Within r²SCAN+rVV10, the reaction O-H* + MoO2Br2 → O-MoO2Br* + HBr on amorphous TiO2 with 4.1 OH per nm² (1.46 nm² cell) (remark: one patch of a glass that a learned potential made) is found to have a H-Br distance at the transition state (a bond that the reaction forms) of 1.56 Å, a Mo-O distance at the transition state (a bond that the reaction forms) of 2.04 Å, a O-H distance at the transition state (a bond that the reaction breaks) of 1.44 Å, a Mo-Br distance at the transition state (a bond that the reaction breaks) of 3.53 Å, a lower bound on the transition state's imaginary frequency of 306 cm-1 and a zero-point correction to the transition-state energy (relative to the separated reactants) of -0.09 eV. Within r²SCAN+rVV10, the reaction O-H* + MoO2Br2 → O-MoO2Br* + HBr on Cu₂O(100) with a bridging OH density of 5.6 nm⁻², as a model of the native oxide on Cu (in-plane cell area 1.43 nm²) is found to have a H-Br distance at the transition state (a bond that the reaction forms) of 1.79 Å, a Mo-O distance at the transition state (a bond that the reaction forms) of 1.97 Å, a O-H distance at the transition state (a bond that the reaction breaks) of 1.12 Å, a Mo-Br distance at the transition state (a bond that the reaction breaks) of 3.34 Å, a lower bound on the transition state's imaginary frequency of 78 cm-1 and a zero-point correction to the transition-state energy (relative to the separated reactants) of -0.10 eV.